Calculated properties

compound, system, functional, remark, pair binding energy for N(O)••••• + H(i)• → (N(O)-H(i))•••••• (> 0 is attractive) [eV]
monoclinic HfO2, (N(O)–H(i)) defect complex, DFT (r2SCAN), the host may rearrange around N_O–H_i(+6); N_O–H_i(+6) may not be converged; N_O(+5) may not be converged, -0.80